{"compound": "Sc₅IrPt₄", "space_group": "No. 123", "method": "r²SCAN", "formation energy [eV per atom]": -1.3}
{"compound": "normal spinel Mg₂SnO₄", "method": "RPA@r²SCAN", "formation energy [eV per atom]": -2.6}
{"compound": "Sc₆As₅Se", "space_group": "No. 12", "method": "MACE-MPA-0 (machine-learned potential)", "formation energy [eV per atom]": -1.4}
{"compound": "Al₃PAsSb", "space_group": "No. 20", "method": "GGA-PBEsol", "formation energy [eV per atom]": -0.3}